DFT results

a shorted capacitor of polar (Pca21) Hf0.5Zr0.5O2 (001) between V(110) electrodes, 8 cation planes thick, ordered alloy, bcc V strained to fit the film, abrupt single-domain model, polarization counted from cubic fluorite, polarized from bottom to top, with one O moved from the film's outermost layer into the electrode at the bottom interface, one per 79 Å², neutral cell / PBEsol with a finer k-mesh on r²SCAN+rVV10 geometries (remark: the same calculation in r2SCAN+rVV10 missed its lab check) / total-energy change for uptake of that oxygen atom by the electrode: 0.75 eV